Task: estimate the PBEsol result for tetragonal TaV4Mo3 [P4/mmm].
Answer: density of states within about 0.2 eV of the Fermi level 1.037 states/eV per atom

Q: What does TM give for cubic Cs2CuPbF6 [Fm-3m] (lattice parameters set to Cs2AgPbF6 values) (remark: doubtful: the cell isn't fully relaxed)?
A: The net moment is 0.10 μB per atom.

Q: What does OFR2 give for AlB2-type ScZn2?
A: The volume is 16.7 Å³ per atom.

Task: estimate the HSE06+D3 result for rhombohedral Cu2TeBr6 [R-3] (+2.4% [1-100] uniaxial strain) (remark: doubtful: the cell may not be fully relaxed).
Answer: volume 30.0 Å³ per atom